{"compound": "Ba2Rh5B4", "space_group": "Fmmm", "method": "r2SCAN meta-GGA", "elastic constant (C44) [GPa]": 66.1, "elastic constant (C55) [GPa]": 67.6, "elastic constant (C66) [GPa]": 69.4}
{"compound": "LaMgNi2Ge2", "space_group": "P-3m1", "method": "r2SCAN meta-GGA", "elastic constant (C11) [GPa]": 196, "elastic constant (C12) [GPa]": 66.2, "elastic constant (C13) [GPa]": 59.0, "elastic constant (C33) [GPa]": 162, "elastic constant (C44) [GPa]": 54.3, "elastic constant (C14) [GPa]": 25.0}